Q: What does PET-MAD give for the (131) surface of LiZr2Os3Si3 (space group Amm2)?
A: The adsorption energy of whole N2 by a learned potential, which relaxed the structures is -1.23 eV.

Q: What does PET-MAD give for the (11-21) surface plane of HoPdIn (space group P-62m)?
A: The adsorption energy of whole N2 by a learned potential, which relaxed the structures is -0.43 eV.

Task: estimate the PET-MAD result for the (11-21) surface plane of YAgPb (space group P-62m).
Answer: adsorption energy of whole N2 by a learned potential, which relaxed the structures -0.47 eV

Q: What does PET-MAD give for the (210) surface plane of TaRuAs (space group Pnma)?
A: The adsorption energy of whole N2 by a learned potential, which relaxed the structures is -0.60 eV.

Q: What does PET-MAD give for the (001) surface of ThOsIrAsP (space group P4/nmm)?
A: The adsorption energy of whole N2 by a learned potential, which relaxed the structures is -1.87 eV.

Q: What does PET-MAD give for the (001) surface of ThCo2Si2 (space group I4/mmm)?
A: The adsorption energy of whole N2 by a learned potential, which relaxed the structures is -1.72 eV.

Task: estimate the PET-MAD result for the (11-21) surface plane of La3PdAg2In3 (space group P-62m).
Answer: adsorption energy of whole N2 by a learned potential, which relaxed the structures -1.29 eV

Task: estimate the PET-MAD result for the (101) surface plane of Th2RuPdSb4 (space group P-4m2).
Answer: adsorption energy of whole N2 by a learned potential, which relaxed the structures -0.82 eV

Task: estimate the PET-MAD result for the (101) surface plane of ScRuSi (space group Pnma).
Answer: adsorption energy of whole N2 by a learned potential, which relaxed the structures -1.31 eV

Task: estimate the PET-MAD result for the (11-21) surface of Y3PdAg2In3 (space group P-62m).
Answer: adsorption energy of whole N2 by a learned potential, which relaxed the structures -1.01 eV

Task: estimate the PET-MAD result for the (210) surface plane of TaRuP (space group Pnma).
Answer: adsorption energy of whole N2 by a learned potential, which relaxed the structures -0.72 eV

Q: What does PET-MAD give for the (10-12) surface plane of LaCuPb (space group P63mc)?
A: The adsorption energy of whole N2 by a learned potential, which relaxed the structures is -1.03 eV.